Task: estimate the LDA result for CuGaSeTe in I212121.
Answer: formation energy from the elements -0.3 eV atom⁻¹

Task: estimate the MS2 result for Al$_{3}$Au$_{2}$Sr in P6/mmm, No. 191 (remark: doubtful: it includes the strain energy of another functional's geometry).
Answer: formation energy from the elements -0.6 eV atom⁻¹